Computed values

transition-state theory on rev-vdW-DF2//r2SCAN+rVV10 (no better than guessing on published processes) gives the initial uptake of tricarbonyl(trimethylenemethane)ruthenium after the inhibitor aniline (100 Pa; a layer with a one-molecule gap in each cell wherever it stays) on (100)-oriented Cu2O carrying 5.6 OH/nm² in bridge sites (simulating copper's native oxide) relative to an amorphous SiO2 substrate carrying 4.1 OH/nm² (partial pressure of the precursor: 10 Pa) (remark: this method missed its lab check on sticking probabilities; first steps on ideal surfaces, not a film's selectivity; one patch of a glass that a learned potential made; the limits are for a further step that takes 1 s or no time; the reference surface relaxed to a lower form; the slab has a lower form; this approach missed its lab check on selectivity; uptake on oxidised Cu is rough) a lower limit of log10 of the uptake rate on oxidised Cu over that on SiO2 at 250 °C of -11.8, a lower limit of log10 of the uptake rate on oxidised Cu over that on SiO2 at 350 °C of -9.9, an upper limit of the base-10 logarithm of the uptake rate on oxidised copper relative to SiO2 at 250 °C of -9.5 and an upper limit of the base-10 logarithm of the uptake rate on oxidised copper relative to SiO2 at 350 °C of -5.8.